DFT results

Task: estimate the DFT (LDA) result for the (11-20) surface of Al2O3 [R3m] (7.5 Å film) (remark: doubtful: it includes the strain energy of another functional's geometry).
Answer: specific surface energy 2.22 J/m²
As measured, Al2O3 (phase not stated) has a mean surface energy of 0.905 J/m² (face).

Task: estimate the revPBE result for Li₂Sc₂TeSe₃ [R3m].
Answer: formation energy per atom -1.28 eV/atom

Q: What does DFT (LDA) give for CaFeCoP₂ [I-4m2]?
A: The N(E) within ~0.2 eV of E_F is 0.508 states/eV per atom.

Q: What does DFT-PBEsol give for the (010) surface plane of Al₃NPAs [Imm2] (3.7 Å thin film)?
A: The ionization potential is 5.00 eV.

Q: What does DFT-PBE give for Ba2TiMnSb4 [I-4m2] (remark: doubtful)?
A: The magnetization M is 0.38 μB/atom.

Q: What does rev-vdW-DF2 give for the (0001) surface plane of V₃S₄ [P6₃/m] (8.0 Å thin film)?
A: The N(E) within ~0.2 eV of E_F is 0.955 states/eV per atom.

Q: What does DFT-PBE give for Si3GeO8 [C2]?
A: The atomic volume is 15.4 A^3/atom.

Q: What does DFT (LDA) give for Cs₃Bi₂AsF₁₈ [P-3]?
A: The m_e* is 1.24 m₀.

Task: estimate the HSE06@PBE result for PdP2 [C2/c].
Answer: computed lowest direct bandgap 1.545 eV

Q: What does DFT (LDA) give for a sheet of GeSb2Se4 [R3m] (1 layer) (remark: doubtful)?
A: The electron affinity χ is 5.90 eV.

Q: What does GLLB-SC give for ZnPS₃ [C2/m]?
A: The m_h* (harmonic average over directions) is 0.715 m₀.

Q: What does DFT-PBEsol give for a (0001) film of RhPd2 (about 14 Å thick ({111} on the underlying cubic axes))?
A: The computed bandgap energy is 0.00 eV.

Q: What does PET-OMat-S (machine-learned potential) give for the (001) surface plane of rock-salt SnSb [Fm-3m] (12.4 Å thin film)?
A: The specific surface energy is 0.17 J/m².

Task: estimate the DFT-PBE result for an arsenic substitutional on sulfur (As_S) (site 2 of 4) in NbMoS₄ [P-3m1] (12.5% As-doped).
Answer: N(E) within ~0.4 eV of E_F 0.370 states/eV per atom

Q: What does PBEsol+SOC give for the (001) surface plane of rock-salt InAs (8.5 Å thin film)?
A: The N(E) within ~0.2 eV of E_F is 0.587 states/eV per atom.

Q: What does DFT-PBEsol give for Mg substituting for Sn (site 4 of 6) in SiSn [P3m1] (1 in 18)?
A: The N(E) within ~0.4 eV of E_F is 0.157 states/eV per atom.